Relaxed structures from a DFT study of Ru on Al's site in InAl7N8 (Cm)

They can include metastable forms and reference structures, such as a clean host or a free molecule. Learned potentials proposed many of the starting structures, and made any amorphous part.

A periodic cell (Al27In4N32Ru, charge -2, net moment 3 μB), relaxed in HSE06 with forces of up to 0.11 eV/Å left:
64
Lattice="-5.0701 6.3149 5.4776 5.0701 6.3149 -5.4776 -5.1002 6.3149 -5.4806" pbc="T T T"
Al -0.034 11.039 -8.203
N -0.743 9.473 -7.453
Al -2.645 9.504 -7.33
Al -2.527 12.624 -7.285
N -0.624 12.605 -7.282
Al -2.637 15.793 -7.284
N -3.313 9.762 -5.629
In -5.014 6.371 -5.462
In -0.086 9.447 -5.471
N 2.068 9.476 -5.49
In -5.077 12.611 -5.472
N -2.98 12.665 -5.451
Al -0.029 12.622 -5.443
Al -5.11 15.798 -5.43
N -3.169 15.752 -5.429
N -0.375 7.711 -4.466
Al 2.459 7.889 -4.52
N -5.812 8.018 -4.46
Ru -2.613 8.017 -4.476
N -5.791 10.951 -4.459
Al -2.559 11.051 -4.536
N -0.675 11.168 -4.463
Al -2.538 14.211 -4.517
N -5.751 14.312 -4.475
N -5.726 17.285 -4.473
N 1.894 4.789 -2.759
N -3.192 4.717 -2.709
Al -0.019 4.754 -2.731
Al -5.126 7.914 -2.707
Al -0.01 7.864 -2.713
N 1.919 7.874 -2.664
Al -5.106 11.024 -2.735
N -3.191 11.039 -2.71
Al -0.022 11.069 -2.719
Al -5.108 14.224 -2.728
N -3.19 14.223 -2.715
N -3.312 7.917 -2.377
N -0.723 6.302 -1.935
N -5.831 9.493 -1.946
Al -7.582 12.606 -1.86
N -0.705 12.637 -1.947
Al -2.524 3.158 -1.824
N -0.619 3.151 -1.844
Al -2.621 6.319 -1.799
Al -2.494 9.463 -1.817
N -0.565 9.476 -1.796
N -5.653 12.623 -1.847
Al -2.59 12.625 -1.833
N -8.05 12.414 -0.13
Al -0.048 3.176 0.025
In -5.033 9.454 -0.027
N -2.936 9.5 0.043
Al -5.08 12.584 0.014
N -3.114 12.599 -0.007
N -3.155 6.289 0.068
Al -2.532 7.896 0.948
Al -7.604 11.033 0.948
Al -2.499 11.073 0.949
Al -2.56 4.709 0.951
N -5.725 7.786 1.003
N -5.722 11.119 1.003
N -3.19 4.723 2.733
N -3.174 7.88 2.75
Al -5.088 7.876 2.753

A periodic cell (Al27In4N32Ru, charge -3, net moment 2 μB), relaxed in HSE06:
64
Lattice="-5.0701 6.3149 5.4776 5.0701 6.3149 -5.4776 -5.1002 6.3149 -5.4806" pbc="T T T"
Al -0.006 11.038 -8.202
N -0.727 9.469 -7.482
Al -2.624 9.525 -7.375
Al -2.49 12.625 -7.264
N -0.588 12.598 -7.272
Al -2.591 15.797 -7.258
N -3.29 9.902 -5.704
N 1.967 9.521 -5.515
In -5.051 12.561 -5.466
In -5.033 6.453 -5.42
Al -5.125 9.396 -5.393
In -0.265 9.387 -5.44
N -2.956 12.692 -5.428
Al -5.085 15.798 -5.431
N -3.145 15.783 -5.41
Ru -2.937 8.148 -4.646
Al 2.171 7.865 -4.51
N -5.792 10.917 -4.452
Al -2.526 11.092 -4.528
Al -2.517 14.234 -4.509
N -5.711 14.293 -4.484
N -5.686 17.285 -4.481
N 0.108 7.679 -4.427
N -6.065 7.989 -4.421
N -0.648 11.182 -4.443
N 1.917 4.806 -2.795
Al -5.141 7.92 -2.774
N -3.169 4.724 -2.712
Al -0.002 4.743 -2.721
Al -5.09 11.018 -2.74
N -3.175 11.035 -2.73
Al 0.011 11.067 -2.704
Al -5.079 14.217 -2.729
N -3.166 14.219 -2.711
Al 0.05 7.852 -2.644
N -3.275 7.896 -2.477
N 1.94 7.88 -2.522
N -0.713 6.293 -1.927
Al -2.485 9.445 -1.855
N -5.785 9.495 -1.929
N -0.666 12.631 -1.938
N -0.61 3.141 -1.826
Al -2.527 3.162 -1.79
Al -2.609 6.317 -1.805
N -0.559 9.471 -1.801
Al -7.569 12.621 -1.836
N -5.643 12.622 -1.847
Al -2.552 12.609 -1.845
N -8.007 12.467 -0.082
N -3.098 12.491 -0.079
Al -5.071 6.304 0.038
In -4.995 9.448 -0.013
N -2.899 9.463 0.019
Al -5.036 12.543 0.002
N -3.133 6.299 0.061
Al -2.569 4.681 0.941
Al -2.492 7.878 0.942
Al -2.458 11.057 0.913
N -5.703 7.785 1.012
Al -7.589 11.047 0.961
N -5.711 11.11 1.01
N -3.155 7.884 2.737
N -3.161 4.73 2.756
Al -5.073 7.879 2.768

A periodic cell (Al27In4N32Ru, net moment 3 μB), relaxed in HSE06:
64
Lattice="-5.0701 6.3149 5.4776 5.0701 6.3149 -5.4776 -5.1002 6.3149 -5.4806" pbc="T T T"
Al -0.036 11.041 -8.196
N -0.739 9.476 -7.436
Al -2.636 9.496 -7.315
Al -2.526 12.633 -7.295
N -0.608 12.628 -7.286
Al -2.638 15.795 -7.302
N 1.931 6.321 -5.457
In -0.037 9.442 -5.48
N 2.086 9.462 -5.475
N -3.252 9.633 -5.532
In -5.085 12.625 -5.468
N -2.985 12.659 -5.468
Al -0.041 12.621 -5.435
Al -5.118 15.788 -5.432
N -3.174 15.774 -5.448
N -0.638 7.717 -4.454
Ru -2.643 7.799 -4.48
Al 2.551 7.895 -4.524
N -5.705 8.003 -4.463
N -5.782 10.95 -4.463
Al -2.558 11.072 -4.532
N -0.675 11.141 -4.472
Al -2.545 14.213 -4.523
N -5.756 14.317 -4.47
N -5.738 17.274 -4.469
N -3.19 4.731 -2.714
Al -0.02 4.756 -2.723
N 1.895 4.779 -2.727
Al -5.127 7.922 -2.68
Al -0.017 7.859 -2.693
N 1.899 7.879 -2.716
Al -5.103 11.028 -2.733
N -3.187 11.047 -2.711
Al -0.023 11.067 -2.731
Al -5.103 14.234 -2.729
N -3.189 14.235 -2.718
N -3.228 7.966 -2.507
N -0.714 12.632 -1.958
N -0.721 6.307 -1.935
N -5.824 9.488 -1.946
Al -7.565 12.618 -1.912
Al -2.516 3.16 -1.827
N -0.605 3.158 -1.829
Al -2.609 6.316 -1.793
Al -2.486 9.52 -1.778
N -0.57 9.475 -1.808
N -5.65 12.63 -1.837
Al -2.608 12.642 -1.833
N -8.011 12.495 -0.118
Al -0.039 3.193 0.017
N -3.164 6.309 0.049
In -5.056 9.458 -0.011
N -2.956 9.502 0.044
In -10.142 12.626 -0.022
Al -5.088 12.585 0.013
Al -2.553 4.725 0.946
N -5.735 7.783 1.008
Al -2.534 7.903 0.953
Al -7.599 11.01 0.96
N -5.727 11.136 1.007
Al -2.522 11.071 0.967
N -3.186 4.74 2.739
Al -5.092 7.881 2.751
N -3.176 7.886 2.759

A periodic cell (Al27In4N32Ru, net moment 1 μB), relaxed in HSE06 with forces of up to 0.18 eV/Å left:
64
Lattice="-5.0701 6.3149 5.4776 5.0701 6.3149 -5.4776 -5.1002 6.3149 -5.4806" pbc="T T T"
Al -0.033 11.039 -8.198
N -0.732 9.474 -7.432
Al -2.622 9.482 -7.321
Al -2.524 12.633 -7.294
N -0.606 12.627 -7.286
Al -2.644 15.794 -7.304
N 1.924 6.318 -5.453
In -0.022 9.451 -5.475
N 2.1 9.462 -5.479
N -3.228 9.589 -5.487
In -5.09 12.632 -5.48
N -2.987 12.644 -5.465
Al -0.04 12.625 -5.435
Al -5.122 15.79 -5.431
N -3.175 15.766 -5.447
N -0.644 7.732 -4.477
Ru -2.658 7.881 -4.515
Al 2.545 7.89 -4.522
N -5.713 7.996 -4.468
N -5.775 10.953 -4.468
Al -2.547 11.077 -4.506
N -0.67 11.148 -4.47
Al -2.545 14.208 -4.521
N -5.757 14.317 -4.469
N -5.748 17.27 -4.463
N -3.184 4.734 -2.718
Al -0.018 4.757 -2.725
N 1.897 4.768 -2.708
Al -5.129 7.923 -2.689
Al -0.029 7.874 -2.715
N 1.895 7.875 -2.713
Al -5.103 11.029 -2.733
N -3.188 11.048 -2.703
Al -0.022 11.07 -2.727
Al -5.101 14.23 -2.728
N -3.186 14.237 -2.714
N -3.24 7.966 -2.534
N -5.831 9.488 -1.952
N -0.719 12.632 -1.956
N -0.724 6.314 -1.949
Al -7.564 12.609 -1.889
Al -2.508 3.164 -1.832
N -0.592 3.161 -1.823
Al -2.611 6.32 -1.794
Al -2.491 9.511 -1.787
N -0.574 9.478 -1.807
N -5.65 12.626 -1.842
Al -2.609 12.643 -1.825
N -8.019 12.492 -0.103
Al -0.058 3.182 0.028
N -3.161 6.312 0.047
In -5.058 9.456 -0.018
N -2.959 9.5 0.042
In -10.126 12.615 -0.022
Al -5.103 12.595 0.011
Al -2.549 4.725 0.947
Al -7.595 11.007 0.95
N -5.735 7.784 1.01
Al -2.534 7.905 0.954
N -5.721 11.133 1.008
Al -2.528 11.07 0.971
N -3.185 4.741 2.737
Al -5.091 7.877 2.756
N -3.173 7.878 2.763

A periodic cell (Al27In4N32Ru, charge +3, net moment 2 μB), relaxed in DD-RSH-CAM with forces of up to 0.10 eV/Å left:
64
Lattice="-5.0701 6.3149 5.4776 5.0701 6.3149 -5.4776 -5.1002 6.3149 -5.4806" pbc="T T T"
Al -0.037 11.036 -8.202
Al -2.592 9.467 -7.404
N -0.727 9.466 -7.434
Al -2.524 12.622 -7.299
N -0.594 12.63 -7.294
Al -2.622 15.795 -7.3
In 0.034 9.53 -5.521
N 2.115 9.464 -5.459
In -5.088 12.632 -5.475
N -2.984 12.625 -5.475
N -3.167 15.8 -5.452
N 1.905 6.32 -5.444
N -2.984 6.359 -5.438
N -3.146 9.438 -5.431
Al -0.036 12.646 -5.437
Al -5.117 15.781 -5.424
N -0.763 7.794 -4.469
Ru -2.605 7.909 -4.522
Al 2.527 7.89 -4.512
N -5.745 7.987 -4.471
N -5.753 10.945 -4.469
Al -2.505 11.14 -4.467
N -0.65 11.156 -4.461
Al -2.543 14.207 -4.523
N -5.753 14.314 -4.468
N -5.756 17.249 -4.46
N -3.171 7.903 -2.755
N -3.19 4.706 -2.704
Al -0.016 4.757 -2.72
N 1.896 4.751 -2.708
Al -5.208 7.902 -2.714
N 1.883 7.879 -2.715
Al -5.107 11.021 -2.729
N -3.188 11.042 -2.71
Al -0.002 11.078 -2.719
Al -5.094 14.226 -2.736
N -3.188 14.225 -2.719
Al -0.007 7.887 -2.638
N -0.718 6.319 -1.958
N -5.8 9.47 -1.957
N -0.717 12.632 -1.967
Al -7.562 12.642 -1.915
Al -2.505 3.134 -1.828
N -0.582 3.16 -1.815
Al -2.577 6.226 -1.776
N -0.577 9.485 -1.81
Al -2.463 9.568 -1.775
N -5.672 12.629 -1.818
Al -2.615 12.651 -1.831
Al -0.155 3.159 0.028
N -3.154 6.315 0.026
In -5.084 9.464 -0.002
N -2.976 9.472 0.005
Al -5.083 12.567 -0.012
In -0.091 12.604 -0.017
Al -2.523 7.895 0.936
Al -2.531 4.74 0.966
N -5.741 7.788 1.013
Al -7.597 10.978 1.008
Al -2.542 11.043 0.961
N -5.744 11.172 1.01
Al -5.093 7.878 2.747
N -3.165 4.763 2.779
N -3.173 7.877 2.755

A periodic cell (Al27In4N32Ru, charge +2, net moment 1 μB), relaxed in DD-RSH-CAM:
64
Lattice="-5.0701 6.3149 5.4776 5.0701 6.3149 -5.4776 -5.1002 6.3149 -5.4806" pbc="T T T"
Al -0.043 11.039 -8.197
Al -2.607 9.479 -7.374
N -0.737 9.473 -7.432
Al -2.528 12.63 -7.298
N -0.605 12.632 -7.291
Al -2.63 15.793 -7.302
N -2.97 6.31 -5.459
In 0.012 9.5 -5.504
N 2.107 9.47 -5.459
In -5.095 12.637 -5.475
N -2.989 12.634 -5.472
N 1.908 6.323 -5.443
N -3.182 9.493 -5.435
Al -0.042 12.642 -5.435
Al -5.123 15.784 -5.429
N -3.171 15.795 -5.449
N -0.725 7.785 -4.468
Ru -2.635 7.903 -4.549
Al 2.532 7.897 -4.513
N -5.736 7.995 -4.47
N -5.762 10.95 -4.466
Al -2.516 11.124 -4.481
N -0.655 11.158 -4.462
Al -2.549 14.209 -4.519
N -5.758 14.319 -4.465
N -5.757 17.255 -4.46
N -3.195 4.717 -2.703
Al -0.025 4.76 -2.719
N 1.889 4.758 -2.708
Al -5.173 7.907 -2.708
N -3.2 7.929 -2.712
Al -0.027 7.877 -2.675
N 1.879 7.88 -2.716
Al -5.109 11.026 -2.727
N -3.189 11.043 -2.707
Al -0.013 11.076 -2.72
Al -5.102 14.231 -2.73
N -3.192 14.231 -2.712
N -0.726 6.317 -1.95
N -5.81 9.473 -1.955
N -0.719 12.634 -1.961
Al -7.569 12.637 -1.897
Al -2.511 3.147 -1.822
N -0.591 3.162 -1.816
Al -2.594 6.267 -1.79
Al -2.475 9.535 -1.788
N -0.579 9.482 -1.811
N -5.672 12.631 -1.818
Al -2.617 12.647 -1.827
Al -0.12 3.171 0.029
N -3.16 6.323 0.029
In -5.083 9.468 -0.004
N -2.976 9.477 0.01
Al -5.094 12.594 0.007
In -0.063 12.61 -0.013
Al -2.531 7.902 0.946
Al -2.539 4.743 0.962
N -5.744 7.79 1.014
Al -7.6 10.99 1.001
Al -2.544 11.049 0.962
N -5.741 11.166 1.012
N -3.173 4.762 2.774
Al -5.098 7.881 2.75
N -3.177 7.882 2.765

A periodic cell (Al27In4N32Ru, charge +1), relaxed in DD-RSH-CAM:
64
Lattice="-5.0701 6.3149 5.4776 5.0701 6.3149 -5.4776 -5.1002 6.3149 -5.4806" pbc="T T T"
Al -0.042 11.037 -8.199
Al -2.612 9.485 -7.355
N -0.733 9.473 -7.432
Al -2.528 12.633 -7.299
N -0.609 12.629 -7.288
Al -2.633 15.792 -7.301
Al -0.038 6.291 -5.456
N -3.199 9.533 -5.476
In 0.004 9.482 -5.49
N 2.109 9.473 -5.464
In -5.097 12.637 -5.477
N -2.992 12.643 -5.471
N 1.914 6.32 -5.447
Al -0.043 12.636 -5.434
Al -5.126 15.786 -5.429
N -3.173 15.792 -5.448
N -0.677 7.774 -4.471
Ru -2.645 7.937 -4.519
Al 2.541 7.896 -4.52
N -5.722 7.996 -4.47
N -5.765 10.951 -4.466
Al -2.53 11.109 -4.501
N -0.663 11.157 -4.466
Al -2.55 14.213 -4.519
N -5.76 14.319 -4.464
N -5.763 17.255 -4.46
N -3.194 4.721 -2.708
Al -0.026 4.758 -2.723
N 1.889 4.763 -2.712
Al -5.154 7.908 -2.703
N -3.21 7.916 -2.652
Al -0.025 7.878 -2.702
N 1.89 7.88 -2.716
Al -5.11 11.028 -2.727
N -3.19 11.037 -2.71
Al -0.022 11.076 -2.722
Al -5.106 14.229 -2.727
N -3.194 14.232 -2.713
N -0.722 6.316 -1.952
N -5.814 9.475 -1.954
N -0.728 12.634 -1.962
Al -7.575 12.63 -1.864
Al -2.512 3.154 -1.825
N -0.595 3.162 -1.82
Al -2.598 6.282 -1.792
Al -2.485 9.514 -1.788
N -0.581 9.479 -1.81
N -5.667 12.628 -1.823
Al -2.617 12.642 -1.826
Al -0.089 3.175 0.026
N -3.161 6.317 0.037
In -5.082 9.468 -0.004
N -2.975 9.476 0.018
N -8.058 12.597 -0.01
In -0.021 12.608 -0.016
Al -2.54 4.74 0.963
N -5.744 7.788 1.013
Al -2.534 7.899 0.955
Al -7.605 11.021 0.976
Al -2.542 11.053 0.96
N -5.738 11.155 1.012
N -3.179 4.756 2.77
Al -5.098 7.879 2.754
N -3.176 7.88 2.768

A periodic cell (Al27In4N32Ru, net moment 1 μB), relaxed in DD-RSH-CAM:
64
Lattice="-5.0701 6.3149 5.4776 5.0701 6.3149 -5.4776 -5.1002 6.3149 -5.4806" pbc="T T T"
Al -0.035 11.042 -8.199
N -0.73 9.475 -7.437
Al -2.619 9.48 -7.324
Al -2.526 12.632 -7.294
N -0.611 12.627 -7.284
Al -2.641 15.791 -7.307
N 1.927 6.318 -5.45
In -0.016 9.458 -5.482
N 2.105 9.465 -5.477
N -3.21 9.57 -5.494
In -5.094 12.633 -5.479
N -2.989 12.641 -5.467
Al -0.041 12.626 -5.433
Al -5.123 15.787 -5.431
N -3.174 15.767 -5.45
N -0.645 7.747 -4.474
Ru -2.654 7.883 -4.503
Al 2.555 7.893 -4.526
N -5.697 7.995 -4.465
N -5.767 10.947 -4.47
Al -2.545 11.074 -4.511
N -0.671 11.15 -4.47
Al -2.545 14.205 -4.524
N -5.757 14.318 -4.468
N -5.749 17.265 -4.462
N -3.185 4.736 -2.719
Al -0.023 4.76 -2.726
N 1.893 4.767 -2.709
Al -5.125 7.922 -2.681
Al -0.028 7.875 -2.715
N 1.896 7.875 -2.719
Al -5.105 11.026 -2.732
N -3.188 11.043 -2.705
Al -0.023 11.071 -2.73
Al -5.102 14.231 -2.73
N -3.188 14.235 -2.717
N -3.238 7.962 -2.516
N -0.725 6.316 -1.951
N -5.829 9.487 -1.952
N -0.723 12.633 -1.964
Al -7.57 12.608 -1.888
Al -2.508 3.163 -1.831
N -0.592 3.161 -1.823
Al -2.612 6.318 -1.785
Al -2.493 9.508 -1.778
N -0.576 9.479 -1.807
N -5.653 12.627 -1.842
Al -2.611 12.641 -1.827
N -8.033 12.502 -0.11
Al -0.047 3.178 0.026
In -5.062 9.463 -0.014
N -2.961 9.498 0.047
In -10.141 12.61 -0.028
Al -5.108 12.602 0.015
N -3.159 6.309 0.052
Al -2.54 4.724 0.949
Al -7.6 11.014 0.943
N -5.737 7.785 1.009
Al -2.533 7.904 0.958
N -5.728 11.143 1.009
Al -2.528 11.065 0.971
N -3.185 4.737 2.735
Al -5.092 7.877 2.752
N -3.175 7.878 2.763

A periodic cell (Al27In4N32Ru, charge -2, net moment 3 μB), relaxed in DD-RSH-CAM:
64
Lattice="-5.0701 6.3149 5.4776 5.0701 6.3149 -5.4776 -5.1002 6.3149 -5.4806" pbc="T T T"
Al -0.037 11.036 -8.204
N -0.75 9.475 -7.452
Al -2.655 9.506 -7.324
Al -2.528 12.624 -7.282
N -0.628 12.602 -7.281
Al -2.635 15.795 -7.284
N -3.323 9.756 -5.623
In -5.045 6.362 -5.467
In -0.071 9.458 -5.478
N 2.081 9.481 -5.496
In -5.082 12.613 -5.474
Al -0.034 12.622 -5.44
N -2.983 12.666 -5.45
Al -5.113 15.795 -5.428
N -3.17 15.752 -5.429
N -0.288 7.716 -4.465
Al 2.451 7.893 -4.52
N -5.805 8.022 -4.458
Ru -2.499 8 -4.486
N -5.793 10.953 -4.456
Al -2.568 11.051 -4.542
N -0.683 11.168 -4.463
Al -2.54 14.211 -4.518
N -5.754 14.314 -4.47
N -5.733 17.274 -4.468
N 1.89 4.789 -2.76
N -3.195 4.719 -2.711
Al -0.025 4.762 -2.737
Al -5.134 7.918 -2.703
Al 0.006 7.865 -2.706
N 1.932 7.875 -2.655
Al -5.111 11.026 -2.733
N -3.197 11.036 -2.714
Al -0.025 11.065 -2.721
Al -5.114 14.226 -2.723
N -3.195 14.219 -2.715
N -3.322 7.919 -2.386
N -0.708 12.634 -1.958
N -0.621 3.155 -1.851
N -0.728 6.308 -1.939
N -5.832 9.497 -1.943
Al -7.591 12.605 -1.851
Al -2.523 3.158 -1.83
Al -2.63 6.325 -1.801
Al -2.507 9.458 -1.81
N -0.574 9.473 -1.796
N -5.658 12.624 -1.839
Al -2.587 12.62 -1.839
N -8.077 12.416 -0.128
Al -0.054 3.18 0.026
In -5.04 9.456 -0.023
N -2.942 9.492 0.048
Al -5.057 12.584 0.014
N -3.097 12.589 -0.011
N -3.158 6.287 0.069
Al -7.613 11.039 0.943
Al -2.5 11.062 0.949
Al -2.557 4.71 0.953
N -5.728 7.784 1.003
Al -2.533 7.892 0.954
N -5.729 11.131 0.998
N -3.192 4.723 2.732
Al -5.093 7.876 2.75
N -3.18 7.88 2.754

A periodic cell (Al27In4N32Ru, charge -3, net moment 2 μB), relaxed in DD-RSH-CAM:
64
Lattice="-5.0701 6.3149 5.4776 5.0701 6.3149 -5.4776 -5.1002 6.3149 -5.4806" pbc="T T T"
Al -0.009 11.037 -8.203
N -0.729 9.468 -7.479
Al -2.627 9.529 -7.373
Al -2.491 12.627 -7.261
N -0.592 12.595 -7.269
Al -2.593 15.796 -7.258
N -3.294 9.905 -5.704
N 1.985 9.522 -5.517
In -5.057 12.566 -5.468
In -5.032 6.446 -5.422
Al -5.129 9.404 -5.398
In -0.24 9.395 -5.442
N -2.959 12.692 -5.428
Al -5.086 15.796 -5.428
N -3.145 15.776 -5.408
Ru -2.927 8.156 -4.653
Al 2.184 7.866 -4.511
N -5.79 10.919 -4.45
Al -2.529 11.097 -4.534
Al -2.518 14.229 -4.508
N -5.715 14.295 -4.48
N -5.69 17.281 -4.478
N 0.123 7.684 -4.43
N -6.048 7.99 -4.419
N -0.652 11.182 -4.444
N 1.915 4.806 -2.795
Al -5.142 7.921 -2.764
N -3.171 4.725 -2.714
Al -0.004 4.748 -2.726
Al -5.091 11.016 -2.739
N -3.173 11.031 -2.733
Al 0.007 11.066 -2.706
Al -5.083 14.217 -2.728
N -3.17 14.218 -2.711
Al 0.057 7.852 -2.65
N -3.285 7.898 -2.457
N 1.945 7.879 -2.524
N -0.714 6.298 -1.932
N -5.789 9.497 -1.929
N -0.668 12.631 -1.942
N -0.61 3.144 -1.831
Al -2.524 3.163 -1.795
Al -2.612 6.321 -1.805
Al -2.489 9.441 -1.844
N -0.561 9.469 -1.8
Al -7.571 12.612 -1.836
N -5.643 12.619 -1.846
Al -2.552 12.606 -1.846
N -8.02 12.443 -0.096
N -3.091 12.489 -0.079
Al -5.073 6.305 0.041
In -5.002 9.45 -0.012
N -2.903 9.464 0.025
Al -5.028 12.549 0.005
N -3.133 6.297 0.065
Al -2.563 4.682 0.941
Al -2.494 7.88 0.945
Al -2.459 11.054 0.916
N -5.705 7.784 1.013
Al -7.59 11.045 0.956
N -5.712 11.119 1.008
N -3.165 4.725 2.75
N -3.156 7.884 2.74
Al -5.074 7.878 2.768

A periodic cell (Al27In4N32Ru, net moment 3 μB), relaxed in DD-RSH-CAM:
64
Lattice="-5.0701 6.3149 5.4776 5.0701 6.3149 -5.4776 -5.1002 6.3149 -5.4806" pbc="T T T"
Al -0.036 11.041 -8.197
N -0.739 9.476 -7.438
Al -2.637 9.5 -7.315
Al -2.526 12.633 -7.295
N -0.609 12.628 -7.286
Al -2.637 15.794 -7.303
N 1.934 6.319 -5.458
In -0.036 9.447 -5.482
N 2.088 9.463 -5.474
N -3.251 9.639 -5.535
In -5.088 12.625 -5.468
N -2.985 12.661 -5.468
Al -0.042 12.622 -5.432
Al -5.119 15.787 -5.431
N -3.172 15.773 -5.448
N -0.631 7.718 -4.457
Ru -2.635 7.792 -4.48
Al 2.553 7.897 -4.525
N -5.703 8.005 -4.462
N -5.782 10.949 -4.462
Al -2.558 11.075 -4.535
N -0.677 11.144 -4.471
Al -2.544 14.212 -4.524
N -5.757 14.319 -4.468
N -5.739 17.27 -4.467
N -3.19 4.732 -2.715
Al -0.022 4.757 -2.725
N 1.894 4.78 -2.729
Al -5.126 7.923 -2.68
Al -0.017 7.859 -2.696
N 1.9 7.879 -2.717
Al -5.104 11.026 -2.733
N -3.187 11.046 -2.712
Al -0.024 11.067 -2.732
Al -5.104 14.235 -2.73
N -3.19 14.235 -2.718
N -3.228 7.964 -2.503
N -0.715 12.632 -1.962
N -0.722 6.308 -1.938
N -5.824 9.487 -1.948
Al -7.567 12.616 -1.908
Al -2.515 3.16 -1.827
N -0.605 3.158 -1.83
Al -2.61 6.316 -1.789
Al -2.489 9.517 -1.775
N -0.572 9.474 -1.808
N -5.651 12.629 -1.837
Al -2.607 12.641 -1.835
N -8.013 12.492 -0.117
Al -0.037 3.194 0.018
In -5.058 9.458 -0.01
N -2.956 9.501 0.046
In -10.148 12.623 -0.024
Al -5.086 12.586 0.015
N -3.162 6.308 0.052
Al -2.55 4.724 0.949
N -5.736 7.782 1.009
Al -2.533 7.905 0.956
Al -7.598 11.009 0.957
N -5.729 11.139 1.007
Al -2.521 11.068 0.967
N -3.187 4.739 2.739
Al -5.093 7.881 2.751
N -3.176 7.886 2.761

A periodic cell (Al27In4N32Ru, charge -1, net moment 4 μB), relaxed in HSE06 with forces of up to 0.12 eV/Å left:
64
Lattice="-5.0701 6.3149 5.4776 5.0701 6.3149 -5.4776 -5.1002 6.3149 -5.4806" pbc="T T T"
Al -0.037 11.037 -8.201
N -0.746 9.473 -7.445
Al -2.646 9.501 -7.321
Al -2.524 12.627 -7.288
N -0.618 12.612 -7.284
Al -2.635 15.792 -7.29
N -3.284 9.689 -5.57
In -5.066 6.346 -5.474
In -0.031 9.468 -5.492
N 2.095 9.478 -5.483
In -5.085 12.621 -5.476
N -2.985 12.659 -5.458
Al -0.036 12.623 -5.439
Al -5.115 15.791 -5.433
N -3.171 15.76 -5.435
N -0.432 7.733 -4.469
Ru -2.573 7.934 -4.509
Al 2.496 7.894 -4.521
N -5.778 8.016 -4.461
N -5.782 10.956 -4.459
Al -2.559 11.066 -4.534
N -0.676 11.155 -4.467
Al -2.545 14.21 -4.519
N -5.758 14.314 -4.473
N -5.737 17.272 -4.469
N -3.194 4.72 -2.709
Al -0.024 4.756 -2.73
N 1.891 4.783 -2.742
Al -5.133 7.914 -2.699
Al 0.004 7.862 -2.704
N 1.92 7.874 -2.682
Al -5.104 11.026 -2.729
N -3.188 11.039 -2.711
Al -0.024 11.066 -2.723
Al -5.112 14.225 -2.728
N -3.194 14.226 -2.715
N -3.281 7.932 -2.464
N -0.711 12.633 -1.954
N -0.725 6.308 -1.941
N -5.827 9.49 -1.944
Al -7.585 12.609 -1.866
Al -2.518 3.157 -1.828
N -0.612 3.155 -1.839
Al -2.623 6.32 -1.802
Al -2.5 9.479 -1.798
N -0.574 9.472 -1.805
N -5.657 12.625 -1.836
Al -2.597 12.63 -1.832
N -8.061 12.454 -0.107
Al -0.057 3.183 0.023
In -5.049 9.459 -0.017
N -2.95 9.493 0.042
Al -5.066 12.587 0.014
N -3.116 12.609 0.007
N -3.159 6.299 0.055
Al -2.55 4.724 0.954
N -5.733 7.784 1.006
Al -2.537 7.896 0.956
Al -7.613 11.025 0.953
N -5.731 11.134 1.003
Al -2.512 11.064 0.957
N -3.187 4.73 2.739
Al -5.091 7.877 2.752
N -3.177 7.881 2.76

A periodic cell (Al27In4N32Ru, charge -2, atomic moments summing to 2.5 μB), relaxed in r2SCAN with forces of up to 0.13 eV/Å left:
64
Lattice="-5.0701 6.3149 5.4776 5.0701 6.3149 -5.4776 -5.1002 6.3149 -5.4806" pbc="T T T"
Al -0.033 11.04 -8.202
N -0.747 9.475 -7.459
Al -2.645 9.504 -7.334
Al -2.529 12.625 -7.286
N -0.626 12.604 -7.282
Al -2.637 15.794 -7.285
N -3.323 9.764 -5.633
In -5.004 6.381 -5.457
In -0.102 9.441 -5.466
N 2.062 9.477 -5.492
In -5.078 12.611 -5.474
N -2.975 12.662 -5.451
Al -0.03 12.623 -5.443
Al -5.108 15.8 -5.43
N -3.169 15.753 -5.43
N -0.372 7.696 -4.46
Al 2.449 7.889 -4.522
N -5.824 8.026 -4.454
Ru -2.602 8.04 -4.481
N -5.798 10.949 -4.457
Al -2.557 11.047 -4.532
N -0.676 11.175 -4.457
Al -2.537 14.211 -4.518
N -5.75 14.317 -4.47
N -5.725 17.284 -4.471
N 1.895 4.788 -2.76
N -3.192 4.717 -2.711
Al -0.018 4.754 -2.732
Al -5.132 7.914 -2.706
Al -0.01 7.865 -2.708
N 1.916 7.874 -2.663
Al -5.107 11.025 -2.735
N -3.193 11.041 -2.71
Al -0.019 11.068 -2.715
Al -5.104 14.224 -2.724
N -3.189 14.22 -2.716
N -3.313 7.915 -2.384
N -5.833 9.494 -1.95
N -0.728 6.302 -1.94
Al -7.577 12.608 -1.863
N -0.704 12.636 -1.946
Al -2.527 3.156 -1.824
N -0.621 3.152 -1.845
Al -2.622 6.315 -1.799
Al -2.491 9.463 -1.825
N -0.564 9.475 -1.796
N -5.652 12.623 -1.848
Al -2.586 12.624 -1.829
N -8.025 12.418 -0.125
Al -0.059 3.176 0.024
In -5.027 9.45 -0.03
N -2.925 9.495 0.039
Al -5.079 12.576 0.009
N -3.118 12.596 -0.007
N -3.158 6.291 0.066
Al -2.528 7.892 0.949
Al -2.497 11.072 0.944
Al -2.565 4.708 0.951
N -5.726 7.782 1.007
Al -7.599 11.027 0.95
N -5.721 11.117 1.004
N -3.189 4.727 2.735
Al -5.09 7.876 2.755
N -3.176 7.879 2.751
